Simulation summary

GGA-PBEsol predicts that the band of the Si-O stretch of OH bonded to Si (mixed with the bend of OH bonded to Si; motion of the slab's own bonds; 6 modes per cell) at the reacting site before the step O-H* + SiMe3(OMe) → O-SiMe2(OMe)* + CH4 on α-cristobalite SiO2(101) with 4.9 single silanols per nm² (1.6 nm² cell) (remark: such values missed their lab check in r2SCAN+rVV10) has a harmonic vibrational frequency (intensity-weighted average) of 906 cm^-1.